First-principles data

CsSnBi [Pnma] was studied in r²SCAN, where its bulk modulus equals 9 GPa.
Within r2SCAN+D4, Zr3Te4Se2 [C2/m] is found to have a bulk modulus of 24 GPa.
Within r²SCAN, AgBaFSe [P4/nmm] is found to have a bulk modulus of 53 GPa.
NPt2Zr4 [Fd-3m] was studied in r²SCAN, where its bulk modulus equals 183 GPa.